DFT results

With r²SCAN, we obtain for F bound to the Zr vacancy in ZrC (No. 225) (F adjacent to 5 Zr and 2 C, with off-site displacement of host C) (remark: not checked against measurements; the lone vacancy reconstructs, with host C displaced off the lattice sites) a binding energy of interstitial F to the vacancy (positive if they attract, without zero-point energy) of 4.56 eV and a binding energy of interstitial F to the vacancy (positive if they attract, with zero-point energy) of 4.57 eV.

With r²SCAN, we obtain for F bound to the V vacancy in VSi2 (No. 180) (F adjacent to 3 Si) (remark: not checked against measurements) a binding energy of interstitial F to the vacancy (positive if they attract, without zero-point energy) of 2.68 eV and a binding energy of interstitial F to the vacancy (positive if they attract, with zero-point energy) of 2.70 eV.